{"formula": "ruthenium monosilicide", "sg": "Pm-3m, #221", "case": "brittle cleavage parallel to the (111) crystallographic plane, fracture surfaces ending in Ru and Si layers respectively, originally 0.84 Å apart", "xc": "r²SCAN", "number of broken bonds per unit area [per nm²]": 81.6, "P-wave modulus perpendicular to the plane [GPa]": 378}
{"formula": "HCN adsorbed on Si-terminated PtSi(011) (axes b < a < c)", "xc": "detailed balance with unit sticking on rev-vdW-DF2", "remark": "this method missed its lab check on binding energies", "log₁₀ of the desorption rate coefficient in s⁻¹ at 200 °C": 5.0, "log₁₀ of the desorption rate coefficient in s⁻¹ at 300 °C": 7.0, "log₁₀ of the desorption rate coefficient in s⁻¹ at 400 °C": 8.4}
{"formula": "C2H6 adsorbed on Si-terminated IrSi(011) (axes b < a < c)", "xc": "rev-vdW-DF2", "remark": "this method missed its lab check on binding energies", "ΔG of adsorption at 200 °C and a pressure of 10 Pa, harmonic adsorbate model [eV]": 0.69, "ΔG of adsorption at 300 °C and a pressure of 10 Pa, harmonic adsorbate model [eV]": 0.88, "ΔG of adsorption at 400 °C and a pressure of 10 Pa, harmonic adsorbate model [eV]": 1.06}
{"formula": "H-covered 2×2 In₀.₅Ga₀.₅P(001) surface", "case": "reaction Al(CH3)3(g) + H* → Al(CH3)2* + CH4(g) (exchange with a surface group; the molecule's C atom bonds to the surface group's H atom, and the rest of the molecule stays on the surface) at a surface P atom, one H atom per surface dimer, 1.28 nm² supercell", "xc": "RPBE//r²SCAN+rVV10", "remark": "not checked against measurements; one random arrangement of the alloy", "binding energy before reaction (negative if bound) [eV]": -0.13, "E(separated products) − E(separated reactants) [eV]": -0.53, "energy change from separated reactants to products still adsorbed on the surface [eV]": -0.36, "E_des of the gaseous product [eV]": -0.17}